First-principles data

[r2SCAN meta-GGA] a-InGaZnO4 obtained at a quenching rate of 270 K ps⁻¹, In atom (bonded to 6 O; 2.08 Å from the defect) at an O vacancy holding one H (charge +1; as H on metal; the missing O was bonded to 1 In, 1 Ga and 2 Zn; nearest metals Ga at 1.9 Å, Zn at 2.0 Å, In at 2.1 Å, Zn at 2.6 Å and Ga at 3.5 Å) (remark: such values missed their lab check, which had only other elements; a learned potential made the glass): QCC C_Q for In-115 = 272 MHz, electric field gradient asymmetry parameter = 0.84
[HSE06 on r2SCAN+rVV10 geometries] polar orthorhombic (Pca21) Hf0.5Zr0.5O2 with Ga on 6.25% of the cation sites and compensating vacancies on 1.56% of the O sites, (111) film at +1% biaxial strain, one quasi-random Hf15Zr15Ga2O63 cell, lowest unconstrained path found for polarization reversal in 32 formula units (remark: not checked against measurements): energy barrier for polarization reversal = 27.4 meV per formula unit